| Compound | Case | Functional | Remark | Result |
|---|---|---|---|---|
| cleavage of the Si–O bond by H3PO4 in water for the Si(OH)2F-OSi(OH)3 cluster model of SiO2 | 4 additional explicit H₂O, etchant at 1 mol L⁻¹, alternative pathway (associative) rather than the lowest found | PBE0-D3(BJ)/SMD//B3LYP-D4 | this method missed its lab check | Δ‡G at 25 °C (greatest increase from the reactants or any preceding local minimum) 58.2 kJ/mol |
| the aqueous cleavage of the Si-O bond of SiF3-OZr(OH)3 (a cluster model of a silicate of Zr) by HF2⁻ | 3 further explicit waters, etchant at 1 mol/L, associative path | PBE0-D3(BJ)/SMD//B3LYP-D4 | this method missed its lab check; the metal has fewer neighbors than in many solids, so may react far more easily than its film; the metal may hold too few waters; forms with a further bridge, which can be much lower, were left out | Δ‡G at 25 °C (greatest increase from the reactants or any preceding local minimum) 51.6 kJ/mol; log₁₀(k_TST/s⁻¹) per bond (25 °C, [etchant] = 1 M) 3.8 |
| H3O⁺-mediated Si–O bond hydrolysis in SiF3–OSiH3 (SiO2 cluster model) in aqueous solution | 6 additional explicit H₂O, etchant at 1 mol L⁻¹, associative reaction path | r2SCAN-D4/SMD//B3LYP-D4 | this method missed its lab check; rough, as its top isn't a saddle; probably too high, as the hydronium must stay beside the bond | Δ‡G at 25 °C (greatest increase from the reactants or any preceding local minimum) 36.8 kJ/mol; log₁₀(k_TST/s⁻¹) per bond (25 °C, [etchant] = 1 M) 6.3 |
| Si–Ge bond scission in aqueous SiH2(OH)-GeH3, a molecular model of SiGe, by H2O with the aid of H3PO4 | 3 more waters included explicitly, 1 mol dm⁻³ etchant, proceeds directly with no adduct | ωB97M-V/SMD//B3LYP-D4 | this method missed its lab check; ωB97M-V's barriers for Ge and SiGe are far above those from measured etch rates | Δ‡G at 25 °C (greatest increase from the reactants or any preceding local minimum) 98.2 kJ/mol; log₁₀(k_TST/s⁻¹) per bond (25 °C, [etchant] = 1 M) -4.4; decimal logarithm of the second-order Eyring rate coefficient per bond in dm³ mol⁻¹ s⁻¹ at 25 °C and infinite dilution -4.4 |
| aqueous-phase reaction of HF with Si(SiH3)(OH)2-SiH3 (Si cluster model) that breaks the Si-Si bond | 1 extra explicit H2O, etchant concentration 1 mol/L, stepwise via adduct | ωB97M-V/C-PCM//B3LYP-D4 | this method missed its lab check | Δ‡G at 25 °C (greatest increase from the reactants or any preceding local minimum) 102.6 kJ/mol; log₁₀(k_TST/s⁻¹) per bond (25 °C, [etchant] = 1 M) -5.2 |
| aqueous-phase Si–N bond scission by HF + H3O⁺ in the SiCN model cluster Si(OH)3-N(CH3)SiH3 | extra explicit H2O: 3, etchant: 1 mol/L, preassociated, mechanism: associative | PBE0-D3(BJ)/SMD//B3LYP-D4 | this method missed its lab check; ωB97M-V's Si-N barriers are far below those from measured etch rates | Δ‡G at 25 °C (greatest increase from the reactants or any preceding local minimum) 25.4 kJ/mol; log10 of the per-bond transition state theory rate in s⁻¹ at 25 °C with 1 M preformed etchant complex 8.3 |
| rupture of the Si–N linkage upon NH2O⁻ attack on SiF3–N(SiH3)2 (a molecular model of silicon nitride) in aqueous media | 3 additional explicit H₂O, etchant at 1 mol L⁻¹, associative reaction path | PBE0-D3(BJ)/SMD//B3LYP-D4 | this method missed its lab check; ωB97M-V's Si-N barriers are far below those from measured etch rates | Δ‡G at 25 °C (greatest increase from the reactants or any preceding local minimum) 50.4 kJ/mol; log₁₀(k_TST/s⁻¹) per bond (25 °C, [etchant] = 1 M) 4.0 |
| the aqueous cleavage of the Si-H bond of SiH2(NH2)-H (a cluster model of hydrogen-rich nitride or polysilazane) by HF2⁻ | 3 further explicit waters, etchant at 1 mol/L, associative path | ωB97M-V/C-PCM//B3LYP-D4 | this method missed its lab check; probably overstates the barrier, as another protonated group would leave first | Δ‡G at 25 °C (greatest increase from the reactants or any preceding local minimum) 63.7 kJ/mol; log₁₀(k_TST/s⁻¹) per bond (25 °C, [etchant] = 1 M) 1.6 |
| NH4⁺-assisted hydrolysis of the Si-O bond in Si(OSiH3)3-OH, a cluster model of SiO2, in aqueous solution | 3 additional explicit H₂O, etchant at 1 mol L⁻¹, associative reaction path | ωB97M-V/C-PCM//B3LYP-D4 | this method missed its lab check | Δ‡G at 25 °C (greatest increase from the reactants or any preceding local minimum) 103.2 kJ/mol; log₁₀(k_TST/s⁻¹) per bond (25 °C, [etchant] = 1 M) -5.3 |
| Si–H bond of the SiGe model cluster SiH(GeH3)2–H oxidized by aqueous H2O2 in the presence of HCl | 3 additional explicit water molecules, 1 M preassociated etchant, single-step oxidation | r2SCAN-D4/SMD//B3LYP-D4 | this method missed its lab check | Δ‡G at 25 °C (greatest increase from the reactants or any preceding local minimum) 86.5 kJ/mol; log10 of the per-bond transition state theory rate in s⁻¹ at 25 °C with 1 M preformed etchant complex -2.4 |
| water attack on cluster-modeled SnO2 (Sn(OH)3-OSn(OH)3) with Sn-O bond rupture in aqueous solution | model with 6 extra explicit waters, bond hydrolysis in pure water | LC-ωPBE-D3(BJ)/SMD//B3LYP-D4 | this method missed its lab check; a structure keeps a stray imaginary mode; the metal has fewer neighbors than in many solids, so may react far more easily than its film; the metal may hold too few waters; ωB97M-V's barriers on metals are below measured ones; forms with a further bridge, which can be much lower, were left out | Δ‡G at 25 °C (greatest increase from the reactants or any preceding local minimum) 57.5 kJ/mol; log₁₀(k_TST/s⁻¹) per bond (pure H₂O, 25 °C) 2.7 |
| the aqueous cleavage of the Si-O bond of SiF3-OGa(OH)2(H2O) (a cluster model of a silicate of Ga) by OH⁻ | 3 further explicit waters, etchant at 1 mol/L, an alternative to the lowest path found, associative path | PBE0-D3(BJ)/SMD//B3LYP-D4 | this method missed its lab check; the metal has fewer neighbors than in many solids, so may react far more easily than its film; the metal may hold too few waters; forms with a further bridge, which can be much lower, were left out | Δ‡G at 25 °C (greatest increase from the reactants or any preceding local minimum) 38.0 kJ/mol |